DFT results

Task: estimate the r²SCAN+rVV10 result for Cr(110) on NiSi(111) (MnP structure) (remark: this method failed its lab check).
Answer: work of interfacial separation per unit area 3.94 J/m², interfacial work of adhesion (bounded above by 2γ of the metal) 3.94 J/m² and θc 75 °

Task: estimate the r²SCAN+rVV10 result for F-43m GaSb(110) on I-42d AgAlTe2(110), fit 3 (remark: this method missed its lab check).
Answer: VBM of GaSb relative to AgAlTe₂ 0.72 eV and CBM of GaSb relative to AgAlTe₂ -0.57 eV

Task: estimate the r2SCAN result for crystalline AlTi/amorphous zirconia, with 4.5 interfacial O atoms per nm² (remark: a learned potential made the glass; this method failed its lab check).
Answer: WF_eff 3.784 eV

Q: What does r²SCAN with HSE06 band edges give for crystalline Ti₃Re/amorphous zirconia (remark: a learned potential made the glass; doubtful)?
A: The hole injection barrier is 4.197 eV.

Q: What does r²SCAN+rVV10 with HSE06 band edges give for I4/mmm Na₄OI₂(001) on top of P4/mmm potassium tetrachloroplatinate (001)?
A: The VBM of Na₄OI₂ relative to K₂PtCl₄ is -0.71 eV and the CBM of Na₄OI₂ relative to K₂PtCl₄ is -0.06 eV.

Q: What does r²SCAN+rVV10 give for Re(0001) on PtSi(011) (MnP structure)?
A: The work of interfacial separation per unit area is 3.46 J/m², the interfacial work of adhesion (bounded above by 2γ of the metal) is 3.46 J/m², the θc is 86 ° and the film–substrate separation is 1.92 Å.

Q: What does r²SCAN+rVV10 with HSE06 band edges give for a Pa3̄ palladium diantimonide (110) contact on Pm3̄m lanthanum aluminate (110) (remark: this method failed a lab check: a barrier's change between two metals on one substrate)?
A: The electron injection barrier is 1.25 eV and the hole injection barrier is 3.62 eV.

Task: estimate the r²SCAN with HSE06 band edges result for the zirconium monosilicide/silicon(110) interface, with interfacial Hf (remark: this method failed its lab check).
Answer: electron injection barrier 0.29 eV and hole injection barrier 0.83 eV

Task: estimate the r²SCAN+rVV10 result for Fm3̄m lanthanum monoselenide (100) on top of Pnma magnesium orthosilicate (100).
Answer: minimum interfacial distance 2.65 Å and interface dipole (ID) 0.59 eV

Task: estimate the r²SCAN+rVV10 with HSE06 band edges result for Fm3̄m cesium hexafluorogermanate (110) on top of Pm3̄m cesium auride (110).
Answer: VBM of Cs₂GeF₆ relative to CsAu -6.55 eV and CBM of Cs₂GeF₆ relative to CsAu 1.17 eV

Q: What does r²SCAN+rVV10 give for P63mc MoN(10-10) on Pm-3m TmTl(100)?
A: The interface separation energy is 3.70 J/m², the minimum interfacial distance is 2.22 Å and the contact potential difference Φ(MoN) − Φ(TmTl) is 0.72 eV.

Task: estimate the r²SCAN+rVV10 result for Fm3̄m palladium(111) on top of I4₁/a niobium dioxide (101).
Answer: minimum interfacial distance 2.11 Å and interface dipole (ID) 1.65 eV